Simulation summary

r2SCAN+rVV10 run on CsRh4Ga2Ge2 (I4/mmm) finished: density = 7.84 g/cm³, energy above competing phases = 66 meV/atom, cohesive energy = 4.77 eV/atom, states at Fermi level = 0.40 per eV per atom
G₀W₀@r2SCAN (with r2SCAN's spin-orbit coupling added) run on orthorhombic Na2Nb2MoO6 (C2221, #20) finished: theoretical least direct gap by G0W0 with spin-orbit coupling = 2.06 eV, theoretical excess of the least direct gap over the band gap by G0W0 with spin-orbit coupling = 0.00 eV
TASK run on h-YInO3 finished: theoretical excess of the least direct gap over the band gap in TASK = 0.24 eV
r²SCAN run on tetragonal TaNi13Pd2Al4 (P42/m, #84) finished: bulk modulus = 208 GPa
r²SCAN run on cubic Ag3Ge5P6 (I-43m, #217) finished: shear modulus = 41 GPa, Young's modulus = 103 GPa
r²SCAN run on W3MoAl8 (C222) finished: magnetic moment = 0.00 μB per atom
r2SCAN+U+rVV10 run on triclinic Mn2O2(TeO3) (P-1, #2) finished: exfoliation energy = 37.8 meV/Å², exfoliation energy without the dispersion term = 20.5 meV/Å²
DD-RSH-CAM with spin-orbit coupling run on MgZnSi2P4 (I-4) finished: theoretical excess of the least direct gap over the band gap by DD-RSH-CAM = 0.00 eV